Simulation summary

- Zn<sub>3</sub>CdBi<sub>2</sub>P<sub>2</sub>N<sub>8</sub> [P1, no. 1]: PBEsol electron effective mass 0.53 m_e
- PbSi5C6 [Pmm2]: r²SCAN transverse speed of sound in a polycrystal 5.731 km/s, elastic Debye temperature 834.8 K
- TaGeAs [P3<sub>2</sub>12, no. 153]: PET-OMat-S (machine-learned potential) formation energy -0.16 eV/atom
- 1T-VS<sub>2</sub>, +3.38% [11-20]/[0001] shear strain: LDA magnetic moment 0.00 μB/atom
- Zr<sub>2</sub>Al [I4/mcm, no. 140], constrained to the Zr<sub>2</sub>Si lattice: PBEsol density of states within about 0.2 eV of the Fermi level 0.996 states/eV per atom
- TiAu<sub>4</sub> [I4/m, no. 87]: optB88-vdW volume 17.3 Å³/atom
- Cd<sub>4</sub>SSe<sub>2</sub>Te [R3m, no. 160], constrained to the Hg<sub>4</sub>SSe<sub>2</sub>Te lattice: HSE06 theoretical band gap 0.81 eV
- 8H-ZnS [P63mc], at 12 GPa: PBEsol lowest optical phonon at the zone centre (negative if imaginary) 29.54 cm⁻¹, mean lattice thermal conductivity at 300 K 19.98 W/(m K), lattice thermal conductivity along the c axis at 300 K 17.32 W/(m K), mean lattice thermal conductivity at 300 K with a single isotope of each element 22.62 W/(m K) [measured: ZnS (phase not stated) at ambient pressure: thermal conductivity = 27 W/(m K) (polycrystal, CVD, multispectral grade), thermal conductivity = 27.2 W/(m K) (293 K)]